{"formula": "tetragonal RhIn₂", "sg": "#140", "xc": "PBEsol", "frequency of the lowest Γ-point optical mode (negative values denote imaginary frequencies) [cm^-1]": 71.36, "ρab (phonon-limited, 300 K) [μΩ-cm]": 10.81, "c-axis ρe-ph at 300 K [μΩ-cm]": 22.76, "λe-ph": 0.572, "electron mean free path (EMFP) at 300 K [nm]": 8.513}
{"formula": "tetragonal AlTiTa", "sg": "#129", "case": "keeping the MgTiTa lattice", "xc": "AM05", "mean density of states in a window of roughly ±0.2 eV centred on EF [states/eV per atom]": 1.158}
{"formula": "tetragonal MgYScPt₂", "sg": "#119", "xc": "PBEsol", "mean density of states in a window of roughly ±0.2 eV centred on EF [states/eV per atom]": 0.695}
{"formula": "hexagonal Mo₄ZnAlC₂", "sg": "#187", "xc": "SOGGA11", "ΔEf [eV/atom]": -0.24}
{"formula": "hexagonal Hf₄AsN₂S", "sg": "#187", "xc": "PBEsol", "mean density of states in a window of roughly ±0.2 eV centred on EF [states/eV per atom]": 0.356, "Hill shear modulus [GPa]": 109.6, "VRH-averaged elastic modulus E [GPa]": 277.3, "stiffness matrix element C11 [GPa]": 301.3, "stiffness matrix element C12 [GPa]": 122.1, "stiffness matrix element C13 [GPa]": 148.6}
{"formula": "Pb2CdTeO6", "sg": "Fm-3m", "xc": "LDA (VWN)", "remark": "doubtful", "hole effective mass (harmonic mean over directions) [m_e]": 1.748}
{"formula": "V2Pt3Zn", "sg": "P4/mmm", "xc": "r2SCAN", "ΔEf [eV/atom]": -0.62}
{"formula": "tetragonal VHfCN", "sg": "#129", "xc": "HSE06", "mean density of states in a window of roughly ±0.2 eV centred on EF [states/eV per atom]": 0.288}